Task: estimate the LDA result for orthorhombic PdNiGeSi (#26) (+2.4% strain along the [100] axis, no transverse cell relaxation).
Answer: DOS near EF (about ±0.2 eV) 0.248 states/eV per atom, elastic strain energy 5.197 meV/atom and σ (uniaxial, tension positive) 5.027 GPa

Q: What does MACE-MPA-0 (machine-learned potential) give for rhombohedral Sc2TiBiO6 (#146)?
A: The atomic volume is 12.7 Å³/atom.